* CrFe2Zn [Cmmm]: r²SCAN reflectivity (450 nm) 56 %, reflectivity (550 nm) 57 %, reflectivity (633 nm) 55 %, reflectivity (650 nm) 55 %